Calculated properties

scalar-relativistic r2SCAN gives an isolated pair of neutral C and Zn atoms (lowest electronic state found, classical scattering by the repulsive part of the potential, Zn striking C at rest, by laboratory energy) (remark: not checked against measurements) a nuclear stopping cross section per target atom at a projectile energy of 644 eV of 342 eV Å², a nuclear stopping cross section per target atom at a projectile energy of 1933 eV of 567 eV Å², a nuclear stopping cross section per target atom at a projectile energy of 6443 eV of 901 eV Å² and a nuclear stopping cross section per target atom at a projectile energy of 19330 eV of 1110 eV Å².

HSE06-D3(BJ) on r2SCAN+rVV10 geometries predicts that a 4-layer stack of H-MoTe2 in AbA BcB AbA BcB stacking (site order: bottom to top, uppercase = anion) (remark: not checked against measurements) has an electrostatic potential step Δφ across the slab (vacuum above minus below) of -51.6 mV and an OOP 2D polarization (positive when pointing up) of -0.457 pC/m.

detailed balance with unit sticking on rev-vdW-DF2 gives AlH3(N(CH3)3)* on Ni(111) (remark: this method missed its lab check on binding energies) a log10 of the desorption rate constant in s⁻¹ at 200 °C of -13.6, a log10 of the desorption rate constant in s⁻¹ at 300 °C of -8.3 and a log10 of the desorption rate constant in s⁻¹ at 400 °C of -4.6.

PBE0-D3(BJ)//ωB97X-D3(BJ) predicts that dissociative ionization of gas-phase AsCl2(NCO) by electron impact to give AsCl(NCO)⁺ + Cl + 2e⁻ (remark: not checked against measurements) has a thermochemical onset at 0 K of 11.55 eV.

LDA predicts that monoclinic (P21/c) HfO2 with La on 3.12% of the cation sites, Gd on 3.12% of the cation sites and compensating vacancies on 1.56% of the O sites (stress-free, one quasi-random Hf30LaGdO63 cell) (remark: not checked against measurements) has a ΔE relative to the polar Pca2_1 phase of -27.1 meV per formula unit.

LAK on r2SCAN geometries predicts that an O atom (bonded to 4 In; to 3 In without the defect; 3.57 Å from the defect) at an O vacancy (charge 0; the missing O was bonded to 3 In and 1 Ga; nearest metals In at 1.9 Å, In at 2.2 Å, In at 2.5 Å, Ga at 3.1 Å and Ga at 3.5 Å) in amorphous InGaO_x (In/Ga = 3/1) (remark: such values missed their lab check; a learned potential made the glass; it may ionize in a larger cell; includes a lasting rearrangement of the glass; the sign means little, as η is near 1) has an oxygen-17 quadrupolar coupling C_Q of 1.98 MHz.

r2SCAN ΔSCF predicts that an O atom (neighbours Zn at 1.92 Å (which has 4 O), Zn at 1.94 Å (4 O), Zn at 1.95 Å (4 O), Zn at 2.14 Å (4 O); 2.42 Å from the defect) at interstitial H (charge -1; as H on metal; nearest metals Zn at 1.6 Å, Zn at 1.7 Å, Zn at 2.7 Å, Zn at 2.7 Å and Zn at 2.8 Å) in amorphous In-Zn oxide (In:Zn = 1:5) (remark: not checked against measurements; a learned potential made the glass; usually not the lowest form at this charge; without the cell's charged background, about 0.2 eV higher per unit of positive charge) has an oxygen 1s core-level binding energy minus its mean value in the film without defects of -0.23 eV.

rev-vdW-DF2 gives CH3CO(ads) → CH2CO(ads) + H(ads) on the W(110) surface (remark: not checked against measurements) a ΔE_rxn (species adsorbed separately) of -0.23 eV.

scalar-relativistic ωB97M-V gives the Mg + Y system (two neutral atoms in free space) (lowest-energy state found, separate α and β spatial orbitals) (remark: unlike r2SCAN's) a number of unpaired electrons (n_α − n_β) at r = 1.5 Å of 1, a number of unpaired electrons (n_α − n_β) at r = 1.6 Å of 1, a number of unpaired electrons (n_α − n_β) at r = 1.8 Å of 3, a number of unpaired electrons (n_α − n_β) at r = 2 Å of 3, a number of unpaired electrons (n_α − n_β) at r = 2.2 Å of 3 and a number of unpaired electrons (n_α − n_β) at r = 2.6 Å of 1.

ωB97M-V/SMD//B3LYP-D4 with no outer waters predicts that [MoF(OH)3(H2O)2]⁻ dissolved in water (geometry: octahedral, multiplicity: 4) has a highest occupied orbital eigenvalue ε_H of -6.883 eV, an E(LUMO) (may correspond to a diffuse state) of 0.698 eV, a continuum solvation energy of -432.1 kJ/mol and a dipole moment in the center-of-mass frame of 12.94 D.

harmonic transition-state theory on RPBE//rev-vdW-DF2 gives the reaction H2* + I* → HI* + H* on Cu(111) (remark: probably too high; only an estimate, as no saddle converged) a log₁₀(k_1/s⁻¹), forward step, per site with θ = 1 for each adsorbed reactant, T = 200 °C of -2.7, a log₁₀(k_1/s⁻¹), forward step, per site with θ = 1 for each adsorbed reactant, T = 300 °C of -0.5, a log₁₀(k_1/s⁻¹), forward step, per site with θ = 1 for each adsorbed reactant, T = 400 °C of 1.1 and a log10 of the reverse rate constant in s⁻¹ at 300 °C, per site at unit coverages of 12.8.

LDA predicts that w-Al0.67Sc0.33N:Y with Y at 8.33% of cation sites (film orientation (0001), biaxial strain -3%, one Al28Sc16Y4N48 SQS, switching path: uniform, via layered hexagonal) (remark: not checked against measurements) has an activation barrier for ferroelectric switching of 313.6 meV per formula unit and an energy of the switched state referenced to the as-built state, dopants staying on the same sites of 7.0 meV per formula unit.

RPBE-D3//r2SCAN+rVV10 gives hexafluorobutadiene adsorbed on bare Cu2O(111) (coverage 0.81 × 10¹⁴ cm⁻², molecular state) (remark: not checked against measurements; the surface is metastable, as it has a lower form; a bond of the surface opens) an electronic adsorption energy ΔE_ads, exothermic negative of -2.03 eV.

r2SCAN+rVV10 gives w-ZnO:Cd with Cd at 16.7% of cation sites (zero external stress, random alloy modelled by one Zn40Cd8O48 SQS, no domain walls) a piezoelectric tensor component e33 at fixed internal coordinates of -0.67 C m⁻², an ion-relaxation contribution to e33 of 2.08 C m⁻² and a clamped-ion elastic modulus C33 of 291 GPa.

r²SCAN predicts that single missing O atom in a stack of monoclinic HfO2(010) between two TiN(001) electrodes with 7.5 further O atoms per nm² (in the m-HfO2 dielectric, 10.0 Å from the terminating plane of the electrode at interface 1, first shell of 3 Hf, density per area 9.4×10¹³ cm⁻²) (remark: one site in one model; not checked against measurements) has a defect formation energy at the electrode Fermi level, referenced to O2 molecules of 6.22 eV, a scavenging energy to move this site's O into the electrode (negative if favourable), on an inner site of the electrode's N, which is pushed towards the interface or into it of 5.52 eV, a scavenging energy for moving this site's O into an existing N vacancy in the electrode (negative = favourable) of 1.03 eV and a relocation energy of oxygen from this site to the nearest interface (negative if favorable) of 3.91 eV.

harmonic transition-state theory on r2SCAN+rVV10//rev-vdW-DF2 gives the reaction N2H4* → NH2NH* + H* on Ru(0001) precovered with 1.9 (Cp) per nm² (1.59 nm² cell) (remark: the same calculation in rev-vdW-DF2 missed its lab check on clean surfaces' barriers; any barrier to entering the layer is left out) a common logarithm of the reaction probability per surface collision from the gas phase at 300 °C, layer blocking not included of 0.0.